With r2SCAN+rVV10, we obtain for the etch step (*Si)GeH3 + *Ge-H → *Si + *Ge + GeH4(g) (GeH4 leaving, with a neighbour's H; once the site has reacted with 2 H2) on (100) surface of Si0.5Ge0.5 in the 2×1 reconstruction with one H at each end of every dimer (Ge site, reactant r(Ge-H) = 1.53, 1.53, 1.54 Å and r(Ge-Si) = 2.40 Å, rupture of the 2.40 Å bond, A_cell = 1.22 nm²) (remark: one random arrangement of the alloy) a Ge-H distance at the transition state (a bond that the reaction forms) of 1.63 Å, a Ge-H distance at the transition state (a bond that the reaction breaks) of 2.03 Å, a Ge-Si distance at the transition state (a bond that the reaction breaks) of 3.21 Å and a lower bound on the transition state's imaginary frequency of 270 cm-1.